Calculated properties

Compound & Space group & System & Method & Mean nearest-neighbour (NN) spacing [Å] & ⟨d$_{NN}$⟩ (Sr site, 10-fold coordination) [Å] \\
\hline
Sr$_2$SiSe$_5$ & Cm, monoclinic & using the Ba$_2$SiSe$_5$ cell parameters & PBEsol & 2.510 & 3.433 \\